DFT results

1. polar o-phase (Pca21) ZrO2 (100) film with 6 layers of metal ions and vacuum on both sides, polar axis c, with 1 × (3 O replaced by 2 N) on each face per 26 Å² cell: r²SCAN+rVV10 (remark: not checked against measurements) average metal–nitrogen bond distance for N bonded to 4 cations on the side with the lower vacuum level 2.14 Å, average Bader charge of 4-fold cation-coordinated nitrogen at the lower-vacuum-level surface -1.66 e, average metal–oxygen bond distance for O bonded to 2 cations on the side with the lower vacuum level 2.03 Å, average Bader charge of 2-fold cation-coordinated oxygen at the lower-vacuum-level surface -1.31 e, average metal–oxygen bond distance for O bonded to 4 cations on the side with the lower vacuum level 2.24 Å, average Bader charge of 4-fold cation-coordinated oxygen at the lower-vacuum-level surface -1.38 e
2. a free-standing (110) film of 6 cation layers cut from tetragonal (P42/nmc) HfO2, indexed on a 3.6 × 3.6 × 5.2 Å cell, with 1 × (3 O replaced by 2 N) on each face per 26 Å² cell: r²SCAN+rVV10 (remark: not checked against measurements; it may have no barrier to the lower form; only metastable) mean surface M–(μ_4-N) bond distance 2.19 Å, average Bader charge of 4-fold coordinated surface N -1.73 e, mean surface M–(μ_2-O) bond distance 2.02 Å, average Bader charge of 2-fold coordinated surface O -1.29 e
3. unsupported (111) nanosheet comprising 5 cationic layers of m-Hf0.5Zr0.5O2 (P21/c), Hf and Zr in alternate planes, with 1 × (3 O replaced by 2 N) on each face per 49 Å² cell: r²SCAN+rVV10 (remark: not checked against measurements) mean bond distance from N to its 4 nearest-neighbor cations at the surface where the vacuum level is higher 2.11 Å, mean QTAIM charge of N coordinated by 4 cations at the surface with the higher vacuum level -1.66 e, mean bond distance from O to its 2 nearest-neighbor cations at the surface where the vacuum level is higher 2.04 Å, mean QTAIM charge of O coordinated by 2 cations at the surface with the higher vacuum level -1.32 e, mean bond distance from O to its 3 nearest-neighbor cations at the surface where the vacuum level is higher 2.17 Å, mean QTAIM charge of O coordinated by 3 cations at the surface with the higher vacuum level -1.34 e
4. free-standing (0001) film of 12 cation layers cut from layered hexagonal (P63/mmc) AlN, indexed on a 3.3 × 3.3 × 4.1 Å cell, bare: r²SCAN+rVV10 (remark: not checked against measurements) mean surface M–(μ_4-N) bond distance 1.95 Å, average Bader charge of 4-fold coordinated surface N -2.40 e